DFT results

According to hybrid DFT (HSE06), cubic Ba2Sb (space group Fm-3m) has a lowest optical phonon frequency at Γ (imaginary shown as negative) of 79.16 1/cm.
At the r²SCAN+rVV10 level, monoclinic Br2ISc (space group C2/m) shows a lowest optical phonon frequency at Γ (imaginary shown as negative) of -198.1 1/cm.
According to DFT-PBEsol, Ta3ZrW2 (space group P4/mmm) (+3% uniaxial strain along [001], other dimensions held) has a lowest optical phonon frequency at Γ (imaginary shown as negative) of 61.18 1/cm.
At the DFT-PBEsol level, Ag2ZnPbTe4 (space group I-42m) shows a lowest optical phonon frequency at Γ (imaginary shown as negative) of 32.31 1/cm.
At the DFT-PBEsol level, tetragonal Co2FeNNi (space group P4/mmm) (cell parameters taken from FeCo2PdN) shows a lowest optical phonon frequency at Γ (imaginary shown as negative) of 97.64 1/cm.
According to r²SCAN+D3(BJ)-ATM, CdCN2 (space group R-3m) (-1% biaxial strain in the (0001) plane) has a lowest optical phonon frequency at Γ (imaginary shown as negative) of 204.1 1/cm, an average high-frequency dielectric constant of 4.166, a direction-averaged n(0) of 2.041 and a double refraction (n_e − n_o) of 0.659.
At the DFT (r2SCAN) level, tetragonal Cs2H4Pd (space group P42/mnm) shows a lowest optical phonon frequency at Γ (imaginary shown as negative) of 32.72 1/cm, an average high-frequency dielectric constant of 2.787, a direction-averaged n(0) of 1.669 and a double refraction (n_e − n_o) of 0.016.
According to hybrid DFT (HSE06), orthorhombic CuTa5 (space group Cmmm) has a lowest optical phonon frequency at Γ (imaginary shown as negative) of 78.76 1/cm.
According to DFT (r2SCAN), trigonal AlRh2Si2 (space group P-3m1) (cell parameters taken from Ni2AlSi2) has a lowest optical phonon frequency at Γ (imaginary shown as negative) of 196.2 1/cm.
At the PET-OMat-S (machine-learned potential) level, trigonal LaLiTe2 (space group P3m1) shows a lowest optical phonon frequency at Γ (imaginary shown as negative) of 70.16 1/cm.
According to vdW-DF-C09, PtZn2 (space group P-3m1) (on the lattice of PtAu2) has a lowest optical phonon frequency at Γ (imaginary shown as negative) of 62.84 1/cm.
According to WC, Ni3Sn (space group I4/mmm) (-3% biaxial strain in the (110) plane) has a lowest optical phonon frequency at Γ (imaginary shown as negative) of 150.4 1/cm.
At the DFT-PBEsol level, rhombohedral F3NO4Sn3 (space group R3) (under an applied pressure of 5 GPa) shows a lowest optical phonon frequency at Γ (imaginary shown as negative) of 32.96 1/cm.
According to rVV10, monoclinic BiSb3Te6 (space group Cm) has a lowest optical phonon frequency at Γ (imaginary shown as negative) of 35.54 1/cm.
According to PET-OMat-S+D3(BJ) (machine-learned potential), monoclinic S4TeZr (space group P2/m) ([100], [010] shear strain component = +3.6%) has a lowest optical phonon frequency at Γ (imaginary shown as negative) of 49.38 1/cm.
According to DFT-PBEsol, monoclinic Al5CuNi2 (space group Pm) has a lowest optical phonon frequency at Γ (imaginary shown as negative) of 84.81 1/cm, an e-ph coupling constant of 0.363 and a mean free path l_e of conduction electrons at room temperature of 9.263 nm.